crystal	system	theory	remark	(+2/0) charge transition level above the a-InGaZn₄O₇ VBM [eV]
O vacancy with 2 added H atoms near the amorphous Al₂O₃/amorphous InGaZn₄O₇ interface	within non-crystalline Al₂O₃, 1.9 Å from interface no. 1	HISS	one site in one model; one charge is only metastable; the same calculation in HSE06 missed its lab check	3.91
V_O defect in the interface region of a-HfO₂ on a-InGaZn₄O₇	1.8 Å from interface 1 in a-InGaZn₄O₇, coordinated by 1 Ga, 1 In and 2 Zn	TASK	one site in one model; one charge is only metastable; the glass itself may hold the carrier; not converged with the cell's size; a lower structure may be missing; the same calculation in HSE06 missed its lab check	2.34